First-principles data

[r2SCAN+rVV10] WMoSe₃S in P3m1, No. 156: mean on site force constant (W) = 386 N/m, mean on site force constant (Mo) = 365 N/m, mean on site force constant (Se) = 201 N/m, mean on site force constant (S) = 209 N/m
[r²SCAN] La₃BiO₃ in C2/m, No. 12, at 300 K: median free path (heat carriers) = 28 nm, median speed (heat carriers) = 2.0 km/s, median lifetime (heat carriers) = 13 ps
[r²SCAN] NASICON-type CaZr₄(PO₄)₆: rms displacement along one axis at 298 K (Ca) = 0.118 Å, rms displacement along one axis at 298 K (Zr) = 0.069 Å, rms displacement along one axis at 298 K (P) = 0.075 Å, rms displacement along one axis at 298 K (O) = 0.118 Å
[r²SCAN] Pb₂NbO₂(SeO₃)₂Cl in P2₁, No. 4: elastic constant (C11) = 38.7 GPa, elastic constant (C12) = 23.0 GPa, elastic constant (C13) = 24.5 GPa, elastic constant (C22) = 101 GPa, elastic constant (C23) = 15.4 GPa, elastic constant (C33) = 94.6 GPa
[r2SCAN with spin–orbit coupling] YCuMgSe₃ in P2₁/m, No. 11, valence-band holes (remark: The undoped crystal's own electrons and holes change the coefficient by 10 μV/K or more up to 10¹⁸ per cm³ at 900 K, and the second set's often at heavier doping and lower temperature too. Those values hang on the gap, and on giving electrons and holes the same relaxation time. r2SCAN usually makes a gap too narrow. HSE06 gives these bands a gap of 1.54 eV): highest power factor over relaxation time (300 K) = 11 ×10¹⁰ W/(m K² s), highest power factor over relaxation time (600 K) = 17 ×10¹⁰ W/(m K² s), highest power factor over relaxation time (900 K) = 21 ×10¹⁰ W/(m K² s)
[r2SCAN and r2SCAN+rVV10] Rb₂CuVS₄ in Fddd, No. 70: static dielectric constant = 7.0
[r²SCAN] VCr₂C in Cmcm, No. 63: rms displacement at 298 K (V, a) = 0.053 Å, rms displacement at 298 K (V, b) = 0.063 Å, rms displacement at 298 K (V, c) = 0.068 Å, rms displacement at 298 K (Cr, a) = 0.052 Å, rms displacement at 298 K (Cr, b) = 0.054 Å, rms displacement at 298 K (Cr, c) = 0.050 Å
[r²SCAN] SrSn₃O₄ in P6̄2c, No. 190 (remark: signs depend on the cell's orientation): second-harmonic coefficient (d11) = -5.89 pm/V